Compound & Symmetry & Functional & Calculated least direct gap [eV] & Calculated band gap with spin-orbit coupling [eV] \\
\hline
GeP$_{2}$Se$_{6}$ & R3 & HSE & 1.17 & 1.00 \\